## the gas-phase ligand exchange MoH2(EtCp)2 + SiH3N(CH3)2 → MoH(N(CH3)2)(EtCp)2 + SiH4
ωB97X-D3(BJ) results
length of the new molybdenum–nitrogen bond in the first reaction product: 2.07 angstrom
BO_Mayer(Mo–N) of the new bond in product 1: 0.80
q_Mo (Hirshfeld, product 1): 0.47 e
Si-H bond length in the second product (bond formed by the reaction): 1.48 angstrom
Mayer bond order of the new Si-H bond in the second product: 0.96
Hirshfeld atomic charge of Si in the second reaction product: 0.29 e

## the gas-phase protolysis Mo(CH2CHCH2)Cp(CO)2 + (CH3)3CNH2 → Mo((CH3)3CNH)Cp(CO)2 + CH3CHCH2
ωB97X-D3(BJ) results
length of the new molybdenum–nitrogen bond in the first reaction product: 1.93 angstrom
BO_Mayer(Mo–N) of the new bond in product 1: 1.02
q_Mo (Hirshfeld, product 1): 0.40 e
H-C bond length in the second product (bond formed by the reaction): 1.10 angstrom
Mayer bond order of the new H-C bond in the second product: 0.96